Computed values

In2SeS, isolated sheet, two layers, turned 180°, Se over In by HSE06 (remark: doubtful) => electron affinity 4.48 eV
SiGeO4 in Pmma, 2 + 2 superlattice by GLLB-SC => mean electron effective mass 0.58 m_e
HfSTe, isolated sheet, two layers, turned 180°, Te over Te by LDA => density of states within about 0.2 eV of the Fermi level 0.247 states/eV per atom
GeSe, isolated sheet, two layers, parallel, Ge over Se by LDA (remark: doubtful) => ionization energy 5.97 eV
B4AsPSb2 in R3m, 1 + 1 superlattice by LDA => mean electron effective mass 0.32 m_e
Bi2S3, isolated sheet by rev-vdW-DF2 => formation energy -0.42 eV/atom
InAlO3 in Cm by optB86b-vdW => calculated band gap 1.84 eV
MoSSe, isolated sheet, two layers, parallel, Se over a hollow by PBE (remark: doubtful) => ionization energy 5.78 eV